According to DFT-r2SCAN, Ag7AuGa2Sb [Cm] has an average DOS within approximately ±0.4 eV of the Fermi level of 0.294 states/eV per atom and a highest Γ-point phonon frequency of the simulation cell of 148.5 cm⁻¹.

At the DFT (LDA) level, Fe5Si [P2/m] shows an average DOS within approximately ±0.4 eV of the Fermi level of 0.971 states/eV per atom, an electron spin polarization in an energy window around E_F of 14.45 % and a maximum site-projected spin moment of 2.124 μ_B.

According to DFT-r2SCAN, Cd substituting for Al in Co2Al2Si [P-3m1] (1 in 12) has an average DOS within approximately ±0.4 eV of the Fermi level of 0.583 states/eV per atom.

At the r2SCAN-L level, V_Sn[0] in Sc10Sn3Sb3 [P-62m] (32-site supercell) shows an average DOS within approximately ±0.4 eV of the Fermi level of 0.944 states/eV per atom.

According to DFT-r2SCAN, Sn_Ga in Ba3Ga2Si4 [C2/m] (1 out of 6) has an average DOS within approximately ±0.4 eV of the Fermi level of 0.405 states/eV per atom.

At the DFT-HSE06 level, a neutral Ge vacancy (next to 3 Ge and 6 Sc) in Sc3Ge4 [Cmcm] (42-atom cell) shows an average DOS within approximately ±0.4 eV of the Fermi level of 0.321 states/eV per atom.

At the DFT-r2SCAN level, Mo substituting for Sc (next to 5 As and 1 Te) in Sc4As3Te [Cmmm] (1 in 16) shows an average DOS within approximately ±0.4 eV of the Fermi level of 0.323 states/eV per atom.

At the r2SCAN+D3(BJ) level, Bi_Te (site 2 of 3) in Ti2STe3 [Pm] (1 out of 12) shows an average DOS within approximately ±0.4 eV of the Fermi level of 0.432 states/eV per atom.

At the DFT-r2SCAN level, damiaoite (PtIn2) shows an average DOS within approximately ±0.4 eV of the Fermi level of 0.364 states/eV per atom.

According to DFT-r2SCAN, Mn2FePtNiPd7 [Cm] has an average DOS within approximately ±0.4 eV of the Fermi level of 0.614 states/eV per atom, an electron spin polarization in an energy window around E_F of -34.82 %, a maximum site-projected spin moment of 4.173 μ_B and an E_mix (ref. Mn2FePtNi8 and Mn2FePtPd8, both Cm) of 11.22 meV/atom.

At the DFT-r2SCAN level, V_Au[0] in AuAg2In [P-3m1] (36-site supercell) (remark: doubtful) shows an average DOS within approximately ±0.4 eV of the Fermi level of 0.275 states/eV per atom.

At the DFT-HSE06 level, V_Ir[0] in Hf5IrGa2 [Fmmm] (32-site supercell) shows an average DOS within approximately ±0.4 eV of the Fermi level of 0.708 states/eV per atom.

At the DFT-PBEsol level, V_Ga[0] (site 3 of 3) in Ba2In3Ga4Sn [P-4m2] (30-site supercell) shows an average DOS within approximately ±0.4 eV of the Fermi level of 0.359 states/eV per atom.

According to HISS, Zn_Nb (site 1 of 3) in 4H-niobium diselenide [P-6m2] (doped with 6.25% zinc) (remark: doubtful: the cells may differ in a second way, such as a distortion that only some of them made, so their differences needn't come from the stated change) has an average DOS within approximately ±0.4 eV of the Fermi level of 0.452 states/eV per atom.

According to DFT-HSE06, a neutral W-on-Co antisite in WCoPt [Imm2] (27-atom cell) has an average DOS within approximately ±0.4 eV of the Fermi level of 0.519 states/eV per atom.

According to DFT-PBEsol, Ti_Y (site 1 of 2) in Y6AsN2S2 [C2/m] (1 out of 24) has an average DOS within approximately ±0.4 eV of the Fermi level of 0.396 states/eV per atom.